First-principles data

Q: What does DFT (r2SCAN) give for Ti3MnFe2 (P4/mmm)?
A: The on-site magnetic moment m_Mn is 1.38 μB and the on-site magnetic moment m_Fe is 0.35 μB.

Q: What does DFT (r2SCAN) give for the (10-11) surface of Zn$_5$Sr (P6/mmm) (outermost layer SrZn$_2$, subsurface Zn)?
A: The vacuum work function is 2.99 eV.

Task: estimate the hybrid DFT (HSE06) result for the (10-11) surface of Rh$_5$Sr$_6$O$_{15}$ (R32) (outermost layer half a plane of O, subsurface Sr, from the bulk band edges).
Answer: CBM depth below vacuum 3.13 eV

Task: estimate the r2SCAN+U result for the (001) surface of LaCrO3 (Pnma) (ending in 2 O over O).
Answer: vertical relaxation of surface oxygen (negative towards the centre of the slab) -0.28 angstrom

Q: What does DFT (r2SCAN) give for the (100) surface of Zn$_3$MgF$_8$ (Cm) (outermost layer F, subsurface Zn and 2 F, from the bulk band edges)?
A: The CBM depth below vacuum is 3.50 eV.

Task: estimate the r2SCAN+rVV10 with HSE06 band edges result for antimony on the selenium site in orthorhombic Sb$_2$Se$_3$ (Pnma) (4c site (0.11, 0.25, 0.96), most favorable growth conditions for this defect) (remark: The perfect crystal gains by a distortion that a defect or a carrier set off in another calculation, so it is probably unstable at 0 K, and these numbers are for the undistorted form).
Answer: formation energy (charge +1, Fermi level at VBM) 0.86 eV, formation energy (charge 0, Fermi level at VBM) 1.40 eV and formation energy (charge -1, Fermi level at VBM) 1.70 eV

Task: estimate the DFT (r2SCAN) result for the (10-11) surface of beta-LaSc3(BO3)4 (R32) (ending in O over O and B, from the bulk band edges).
Answer: ionization energy 6.79 eV

Task: estimate the DFT (r2SCAN) result for the carbon–tantalum complex ($\mathrm{C_{S}}$–$\mathrm{Ta_{Mo}}$) in 2H-MoS$_2$ (P6$_3$/mmc).
Answer: association energy ($\mathrm{C_{S}}^{0}$ + $\mathrm{Ta_{Mo}}^{-}$ → ($\mathrm{C_{S}}$-$\mathrm{Ta_{Mo}}$)$^{-}$, positive = bound) -0.17 eV and association energy ($\mathrm{C_{S}}^{-}$ + $\mathrm{Ta_{Mo}}^{-}$ → ($\mathrm{C_{S}}$-$\mathrm{Ta_{Mo}}$)$^{2-}$, positive = bound) -0.68 eV

Q: What does DFT (r2SCAN) give for the (100) surface of Ga$_6$Pu (P4/nbm) (outermost layer half a plane of PuGa$_2$, subsurface 2 Ga)?
A: The γ$_{surf}$ is 0.81 J m⁻².

Task: estimate the DFT (r2SCAN) result for the (001) surface of Sc5Ag4In (P4/mmm) (ending in In over Sc).
Answer: vacuum work function 3.95 eV

Q: What does r2SCAN with HSE06 band edges give for Br on O's site in K2(OH)Br (P21/m) (in the growth that favours it most)?
A: The defect formation energy E^f for a mid-gap Fermi level is 3.12 eV.

Q: What does DD-RSH-CAM give for a nitrogen dopant on an oxygen site in double perovskite PtZnLa$_2$O$_6$ (Wyckoff position 4e at (0.26, 0.7, 0.05))?
A: The (+/0) level relative to the valence band maximum is 1.48 eV, the (+/0) level's depth below the conduction band minimum is 2.79 eV, the (0/−) level relative to the valence band maximum is 2.28 eV and the (0/−) level's depth below the conduction band minimum is 1.98 eV.